Within DFT-HSE06, carbon substituting for oxygen adjacent to interstitial lithium (C_O–Liᵢ) in monoclinic HfO₂ (lowest-energy structure taken separately for each charge) (remark: not checked against measurements) is found to have a (−1/0) thermodynamic transition level above the valence band edge of 2.82 eV, a shift per unit pressure of the (0/-1) defect level measured from the valence band edge, E_T − E_V of 11 meV/GPa and a pressure coefficient of E_C − ε(0/-1) of -11 meV/GPa.
interstitial H near the a-HfO₂/a-InGa₃Zn₂O₈ interface (within amorphous HfO₂, 3.8 Å off interface 2, attached to 1 O in charge state q = +1, to 3 Hf in charge state q = -1) was studied in DFT-r2SCAN (remark: one site in one model; includes a wider rearrangement of the stack; the same calculation in HSE06 missed its lab check), where its effective U for charge state 0 equals -3.30 eV.